At the Boltzmann equation in r2SCAN, with Li's mass set to 63.5 level, chalcopyrite LiAlTe2 (temperature: 300, mass of: Li, mass: 63.5) shows a coherence fraction κ_C/(κ_P + κ_C) at room temperature from r2SCAN BTE calculations with one element's mass modified of 2.12 %, a four-phonon scattering fraction for heat-carrying modes at room temperature from the Boltzmann transport equation with r2SCAN and an altered atomic mass for one element of 13.5 %, a mean free path Λ_50 at which the normalized cumulative κ_lat reaches 0.5 (r²SCAN BTE, one element's mass modified, T = 300 K) of 87.4 nm, a κ_ph,a (300 K, r2SCAN BTE, modified mass for one atomic species) of 3.53 W/m-K, a κ_l,b (300 K, BTE, r2SCAN, mass substitution on one element) of 3.53 W/m-K and a r²SCAN Boltzmann transport lattice thermal conductivity κ_lat along c at room temperature with an artificial mass for one element of 4.16 W/m-K. At the HSE06 level, GeW2O8 [P2/c] shows a largest principal value of the lattice thermal conductivity tensor at room temperature (HSE06, phonon BTE) of 9.91 W/m-K. According to PBEsol, ScNi2Al [Fm-3m] (wavelength: 633, thickness: 10) has a b* color value (+ yellow, − blue) of -1, a C* of 2, a fraction of incident solar radiation absorbed by a flat surface of 41 %, a light transmittance τ_v of a layer of thickness 10 nm under daylight illumination of 35 %, a hyperbolic window width ΔE of 0.00 eV and a variation of reflectance R with polarisation at 633 nm of 0 points. At the r²SCAN level, Al1 Li1 S2 [I-42d] shows a Debye sound velocity of 3.81 km s⁻¹, a highest acoustic velocity v_max over all propagation directions of 6.88 km s⁻¹, a min. single-crystal sound speed (all directions) of 2.54 km s⁻¹, an acoustic impedance Z (polycrystal) of 13.0 MRayl and a Cahill minimum thermal conductivity κ_min at room temperature of 0.88 W/m-K. According to r²SCAN, the (001) surface of Hg6 Pr1 [P4/mmm] has a surface energy of 0.46 J/m². According to r2SCAN+rVV10, Sc2 Te4 Zr1 [C2/m] has a volume per atom of 28.3 Å^3/atom. According to Boltzmann equation in the hybrid HSE06, with O's mass set to 32, O1 V1 [Pmmn] (temperature: 300, mass of: O, mass: 32.0) has a mean relative phonon linewidth at room temperature (BTE, HSE06, one element's mass changed) of 0.40 %, a wave-like tunneling fraction of κ_L at room temperature from the HSE06 Boltzmann transport equation with one element's atomic mass altered of 0.21 %, a proportion of heat-carrying phonon scattering due to 4-phonon interactions at room temperature (Peierls-Boltzmann equation, HSE06 hybrid functional, one element assigned a different mass) of 11.5 % and a Λ_50% of κ_L accumulation (300 K, BTE, HSE06, one element's mass changed) of 40.0 nm. At the HSEsol level, Ba3Ga2As4 [Pnma] shows a calculated direct band gap of 1.19 eV, a bandgap calculated with spin–orbit coupling (SOC) of 1.01 eV, a theoretical density of 5.52 g/cc and an E_hull (compound itself excluded from the hull) of 9 meV atom⁻¹. According to r²SCAN, the (001) surface of SrAg6Sn2 [P4/mmm] has a vacuum work function of 2.86 eV. At the r²SCAN level, the (010) surface of Bi1 O6 Sc1 Sr2 [P2_1/c] shows a surface energy of 1.29 J/m². At the Boltzmann equation in the hybrid HSE06 level, Ca2 S1 Te2 Zn1 [Cmc2_1] (temperature: 300) shows a mean phonon thermal conductivity at room temperature from Boltzmann transport with the HSE06 hybrid functional of 2.62 W/m-K, a lowest principal lattice thermal conductivity (LTC) at room temperature from an HSE06 phonon BTE calculation of 2.00 W/m-K, a ratio of largest to smallest principal lattice thermal conductivity at room temperature from the phonon Boltzmann equation at the HSE06 level of 1.69, an average phonon linewidth-to-frequency ratio at room temperature from the Boltzmann transport equation with HSE06 of 2.61 % and a proportion of lattice thermal conductivity due to interband phonon tunnelling at room temperature (Boltzmann transport, HSE06) of 5.04 %. At the Meep, on r2SCAN level, Dy6 Fe2 In1 [Immm] shows a wire-grid extinction ratio (ER) at λ = 365 nm of 24.7 dB and a wire-grid polarizer transmittance at 365 nm of 66 %.